r2SCAN+rVV10 run on a 6-atom Au cluster on bare GaAs(110), lowest heaped or upright form finished: shortest Au-Au distance within the cluster = 2.61 Å, shortest distance to a surface As atom = 2.40 Å, net Bader charge on the cluster = -0.77 e, net Hirshfeld spin moment on the cluster = 0.0 μB, adhesion energy against the free cluster frozen in this shape (positive if bound) = 6.25 eV
HSE06 run on 4H-SiC, Mn at an interstitial site (remark: a lower state may be missing; a charge may not be stable; this method missed its lab check on levels) finished: emission width at 300 K (hole capture at charge -1) = 0.44 eV
optB88-vdW//rev-vdW-DF2 run on the reaction Al(CH3CH(CH2)CH3)2(Cp)* → Al(CH3CH(CH2)CH3)2* + (Cp)* on Al-terminated γ-TiAl(110) (remark: the same calculation in rev-vdW-DF2 missed its lab check; no saddle was found on the path) finished: energy of the proposed path's top above the adsorbed reactant = 0.00 eV, energy of the proposed path's top relative to the gas-phase reactant = -0.97 eV
ωB97M-V//ωB97X-D3(BJ) run on the gas-phase dissociative electron attachment e⁻ + HfHF2 → HfF2 + H⁻ (remark: not checked against measurements; the spin-orbit correction may lower a closed shell slightly too much) finished: thermochemical threshold energy at 0 K = 2.13 eV
RPBE run on pseudomorphic V/Ni(111) (remark: the same calculation in r2SCAN+rVV10 missed its lab check on wetting) finished: energy per atom to add monolayer 2 from the unstrained bulk metal = 0.13 eV, energy per atom to add monolayer 3 from the unstrained bulk metal = 0.24 eV, energy per atom to bury the first monolayer under the substrate's top layer = -0.59 eV
r2SCAN+rVV10//rev-vdW-DF2 run on iridium (111) surface with adsorbed BH, in-plane cell area 1.03 nm² finished: mean formation energy per adsorbate (1.0 per nm², against BH3(g) and H2(g)) = -2.37 eV, mean formation energy per adsorbate (3.9 per nm², against BH3(g) and H2(g)) = -2.34 eV, mean formation energy per adsorbate (7.8 per nm², against BH3(g) and H2(g)) = -2.32 eV, mean formation energy per adsorbate (9.7 per nm², against BH3(g) and H2(g)) = -2.30 eV, mean formation energy per adsorbate (11.6 per nm², against BH3(g) and H2(g)) = -2.26 eV, mean formation energy per adsorbate (13.6 per nm², against BH3(g) and H2(g)) = -2.24 eV
transition-state theory on CCSD(T)//PBE0-D3(BJ) run on gas-phase reaction Ir(EtCp)(chd) + H2 → IrH(chd) + EtCpH, chd: 1,3-cyclohexadiene (remark: not checked against measurements; the saddle lies below the separated products; oxidative addition wasn't searched) finished: log10 of the rate per molecule in s⁻¹ under 100 Pa of the co-reactant (200 °C) = -17.0, log10 of the rate per molecule in s⁻¹ under 100 Pa of the co-reactant (300 °C) = -12.2, log10 of the rate per molecule in s⁻¹ under 100 Pa of the co-reactant (400 °C) = -8.8
a collision-limit estimate on CCSD(T)//PBE0-D3(BJ) run on the gas-phase reaction Sn(OH) → Sn + OH (remark: not checked against measurements; spin-orbit coupling is treated only roughly) finished: log10 of an upper bound on the high-pressure rate constant in s⁻¹ (200 °C) = -22.9, log10 of an upper bound on the high-pressure rate constant in s⁻¹ (300 °C) = -16.3, log10 of an upper bound on the high-pressure rate constant in s⁻¹ (400 °C) = -11.7
r2SCAN with semicore states run on amorphous In-Zn oxide (In:Zn = 5:1), In atom (bonded to 6 O at 2.12 to 2.39 Å), defect-free, quenched sample 2 (remark: such values missed their lab check, which had only other elements; a learned potential made the glass) finished: quadrupole coupling C_Q of ¹¹⁵In = 242 MHz
r2SCAN+rVV10 run on P42/nmc tetragonal modification of HfO2, in-plane cell vectors of the polar phase's (101) plane scaled by 0% biaxial strain, own orientation of lowest energy finished: mean Bader charge of Hf = 2.74 e, mean Bader charge of O = -1.37 e
HSE06 at r2SCAN's lattice run on alpha-quartz SiO2 (P3221), complex of a C-for-O substitution and K at an interstitial site, defect charge -1, C1 point symmetry finished: mean distance from C to 3 Si neighbours (for the defect's C) = 1.755 Å
ωB97M-V//ωB97X-D3(BJ) run on splitting of ZrBr(g) into atomic zirconium and atomic bromine (remark: not checked against measurements; includes a large, rough spin-orbit shift; a ground state's spin is unsure; an atom's spin-orbit lowering may be too small) finished: bond dissociation energy at 0 K = 3.90 eV